r2SCAN+rVV10 run on HgCd₃Te₄ (space group P4̄3m) finished: crystal density = 6.28 g/cm^3, signed distance to the hull of all other phases (positive above) = 4 meV per atom, cohesive energy (E_coh) = 2.27 eV per atom
DFT (r2SCAN) run on Sc₄Mn₄Si₇ (space group I4/mmm) finished: crystal density = 4.41 g/cm^3, signed distance to the hull of all other phases (positive above) = 16 meV per atom, cohesive energy (E_coh) = 4.73 eV per atom, total DOS at the Fermi energy = 0.36 per eV per atom; vs observed: density = 4.44 g/cm³ (Zr4Co4Ge7 type, X-ray density, X-ray diffraction)
r2SCAN+U run on O′3-Na₃Ni₂SbO₆ finished: crystal density = 5.17 g/cm^3, signed distance to the hull of all other phases (positive above) = -49 meV per atom
r2SCAN+rVV10 run on defect chalcopyrite CdGa₂S₄ finished: crystal density = 4.03 g/cm^3, signed distance to the hull of all other phases (positive above) = -30 meV per atom, cohesive energy (E_coh) = 3.66 eV per atom; vs observed: density = 4.03 g/cm³ (defect chalcopyrite)
r2SCAN+rVV10 run on MgBe₂H₆ (space group Ibam) finished: crystal density = 0.95 g/cm^3, signed distance to the hull of all other phases (positive above) = 25 meV per atom, cohesive energy (E_coh) = 2.75 eV per atom
DFT (r2SCAN) run on Zr₂ReIn (space group P4/mmm) finished: crystal density = 10.03 g/cm^3, signed distance to the hull of all other phases (positive above) = 15 meV per atom, cohesive energy (E_coh) = 5.72 eV per atom, total DOS at the Fermi energy = 0.26 per eV per atom
DFT (r2SCAN) run on Mg15Si (space group P-6m2) finished: crystal density = 1.87 g/cm^3, signed distance to the hull of all other phases (positive above) = 68 meV per atom, cohesive energy (E_coh) = 1.87 eV per atom, total DOS at the Fermi energy = 0.42 per eV per atom
DFT (r2SCAN) run on NdNiSn (space group Pnma) finished: crystal density = 8.21 g/cm^3, signed distance to the hull of all other phases (positive above) = -11 meV per atom, total DOS at the Fermi energy = 0.78 per eV per atom
DFT (r2SCAN) run on In₂GeSe (space group I4̄2d) finished: crystal density = 5.34 g/cm^3, signed distance to the hull of all other phases (positive above) = 0 meV per atom, cohesive energy (E_coh) = 3.14 eV per atom
DFT (r2SCAN) run on CuGa2AsS2 (space group I-4m2) finished: crystal density = 4.74 g/cm^3, signed distance to the hull of all other phases (positive above) = 39 meV per atom, cohesive energy (E_coh) = 3.65 eV per atom
DFT (r2SCAN) run on Hf₄ON (space group P2₁/c) finished: crystal density = 13.49 g/cm^3, signed distance to the hull of all other phases (positive above) = 41 meV per atom, cohesive energy (E_coh) = 7.13 eV per atom, total DOS at the Fermi energy = 0.43 per eV per atom
DFT (r2SCAN) run on SrAlSiN₃ (space group P2₁) finished: crystal density = 4.18 g/cm^3, signed distance to the hull of all other phases (positive above) = 6 meV per atom, cohesive energy (E_coh) = 5.54 eV per atom; vs observed: SrAlSiN3 (orthorhombic, Cmc21): density = 4.145 g/cm³ (calculated from X-ray cell)
DFT (r2SCAN) run on Ta₂Ga (space group I4/mcm) finished: crystal density = 14.28 g/cm^3, signed distance to the hull of all other phases (positive above) = -3 meV per atom, cohesive energy (E_coh) = 6.51 eV per atom, total DOS at the Fermi energy = 0.46 per eV per atom
r2SCAN+rVV10 run on wurtzite-derived Mg₂PN₃ finished: crystal density = 3.14 g/cm^3, signed distance to the hull of all other phases (positive above) = -247 meV per atom, cohesive energy (E_coh) = 4.77 eV per atom
DFT (r2SCAN) run on NaGaSi₂O₆ (space group C2/c) finished: crystal density = 3.89 g/cm^3, signed distance to the hull of all other phases (positive above) = -20 meV per atom, cohesive energy (E_coh) = 5.72 eV per atom
DFT (r2SCAN) run on Rb₂LiPS₄ (space group Fddd) finished: crystal density = 2.51 g/cm^3, signed distance to the hull of all other phases (positive above) = -33 meV per atom, cohesive energy (E_coh) = 3.47 eV per atom
DFT (r2SCAN) run on Ta2BC (space group Cmcm) finished: crystal density = 14.11 g/cm^3, signed distance to the hull of all other phases (positive above) = 46 meV per atom, cohesive energy (E_coh) = 8.17 eV per atom, total DOS at the Fermi energy = 0.32 per eV per atom
r2SCAN+rVV10 run on Ca₂Al₂Sn₂O₉ (space group Pbcn) finished: crystal density = 4.68 g/cm^3, signed distance to the hull of all other phases (positive above) = -6 meV per atom, cohesive energy (E_coh) = 5.81 eV per atom
rev-vdW-DF2 run on Ge₃TeSe₂ (space group P3m1) finished: crystal density = 5.69 g/cm^3, signed distance to the hull of all other phases (positive above) = 8 meV per atom
DFT (r2SCAN) run on Zr₂Nb₂C₃ (space group R3̄m) finished: crystal density = 7.08 g/cm^3, signed distance to the hull of all other phases (positive above) = 19 meV per atom, cohesive energy (E_coh) = 7.54 eV per atom, total DOS at the Fermi energy = 0.24 per eV per atom
DFT (r2SCAN) run on NaTlBi2 (space group P4/mmm) finished: crystal density = 8.93 g/cm^3, signed distance to the hull of all other phases (positive above) = 17 meV per atom, cohesive energy (E_coh) = 2.12 eV per atom, total DOS at the Fermi energy = 0.42 per eV per atom
r2SCAN+rVV10 run on Tb5ThAs6 (space group C2/m) finished: crystal density = 8.19 g/cm^3, signed distance to the hull of all other phases (positive above) = -8 meV per atom, total DOS at the Fermi energy = 0.17 per eV per atom
DFT (r2SCAN) run on B (space group Pnnm) finished: crystal density = 2.57 g/cm^3, signed distance to the hull of all other phases (positive above) = 29 meV per atom, cohesive energy (E_coh) = 6.16 eV per atom; vs observed: density = 2.544 g/cm³ (γ-B28); B (phase not stated): cohesive energy = 5.81 eV per atom
DFT (r2SCAN) run on Ca₄P₆O₁₉ (space group P1̄) finished: crystal density = 2.89 g/cm^3, signed distance to the hull of all other phases (positive above) = 1 meV per atom, cohesive energy (E_coh) = 5.68 eV per atom